We ran r²SCAN on a Ga atom (neighbours O at 1.84, 1.84, 1.86 and 1.88 Å; nearest metal Ga at 3.01 Å; 4.28 Å from the defect) at interstitial H (charge 0; as H on metal; nearest metals Zn at 1.8 Å, Zn at 2.3 Å, Ga at 2.5 Å, Ga at 2.9 Å and Ga at 3.1 Å) in amorphous Ga-Zn oxide (Ga:Zn = 5:1) (remark: a learned potential made the glass; this method's Ga and In couplings were 30 to 70% too small in two measured radicals; the isotropic part lacks core polarization; this form is never the stable one in HSE06) and found that its isotropic hyperfine coupling a_iso of gallium-69 is 40.7 MHz, its ⁶⁹Ga principal HFCC (smallest in magnitude) is 38.0 MHz, its principal ⁶⁹Ga hyperfine coupling constant of intermediate magnitude is 38.2 MHz and its largest-magnitude principal component of the gallium-69 hyperfine interaction is 45.9 MHz.
We ran r²SCAN on a Ga atom (neighbours O at 1.80, 1.87 and 1.90 Å; H at 1.64 Å; nearest metal Ga at 2.98 Å; 1.64 Å from the defect) at an O vacancy holding one H (charge 0; as H on metal; the missing O was bonded to 3 Ga; nearest metals Ga at 1.8 Å, Ga at 1.8 Å, Ga at 2.0 Å, Ga at 3.5 Å and Zn at 3.5 Å) in a-InGaZnO (In:Ga:Zn = 1:3:2) (remark: not checked against measurements; a learned potential made the glass; it may ionize in a larger cell; this method's Ga and In couplings were 30 to 70% too small in two measured radicals; the isotropic part lacks core polarization; this form is never the stable one in HSE06) and found that its isotropic hyperfine coupling a_iso of gallium-69 is 838 MHz, its ⁶⁹Ga principal HFCC (smallest in magnitude) is 802 MHz, its principal ⁶⁹Ga hyperfine coupling constant of intermediate magnitude is 804 MHz and its largest-magnitude principal component of the gallium-69 hyperfine interaction is 909 MHz.
We ran r²SCAN on a Ga atom (neighbours O at 1.85, 1.87 and 1.92 Å; nearest metal Zn at 3.12 Å; 1.91 Å from the defect) with the most spin in its sphere at an O vacancy holding one H (charge 0; as H on metal; the missing O was bonded to 2 Ga and 1 Zn; nearest metals Zn at 1.8 Å, Ga at 1.9 Å, Ga at 1.9 Å, Zn at 3.2 Å and In at 3.3 Å) in amorphous InGaZnO₄ (remark: not checked against measurements; a learned potential made the glass; it may ionize in a larger cell; this method's Ga and In couplings were 30 to 70% too small in two measured radicals; the isotropic part lacks core polarization; this form is never the stable one in HSE06) and found that its isotropic hyperfine coupling a_iso of gallium-69 is 3193 MHz, its ⁶⁹Ga principal HFCC (smallest in magnitude) is 3119 MHz, its principal ⁶⁹Ga hyperfine coupling constant of intermediate magnitude is 3119 MHz and its largest-magnitude principal component of the gallium-69 hyperfine interaction is 3342 MHz.
When a Ga atom (neighbours O at 1.83, 1.86 and 1.91 Å; nearest metal Ga at 3.06 Å; 1.82 Å from the defect) with the most spin in its sphere at an O vacancy (charge +1; the missing O was bonded to 3 Ga; nearest metals Ga at 1.8 Å, Ga at 2.1 Å, Ga at 3.0 Å, Ga at 3.2 Å and Ga at 3.3 Å) in amorphous Ga₂O₃ is calculated with r²SCAN (remark: not checked against measurements; a learned potential made the glass; this method's Ga and In couplings were 30 to 70% too small in two measured radicals; the isotropic part lacks core polarization; this form is never the stable one in HSE06), the isotropic hyperfine coupling a_iso of gallium-69 is 3384 MHz, the ⁶⁹Ga principal HFCC (smallest in magnitude) is 3300 MHz, the principal ⁶⁹Ga hyperfine coupling constant of intermediate magnitude is 3302 MHz and the largest-magnitude principal component of the gallium-69 hyperfine interaction is 3551 MHz.